First-principles data

Q: What does vdW-DF-C09 give for CuBiBr2I2 [P2/m] (remark: doubtful)?
A: The direction-averaged hole mass mh (harmonic mean) is 1.006 m_0.

Task: estimate the GGA-PBEsol result for rhombohedral GaAlO3 [R3, rhombohedral].
Answer: cell volume per atom 9.1 A^3/atom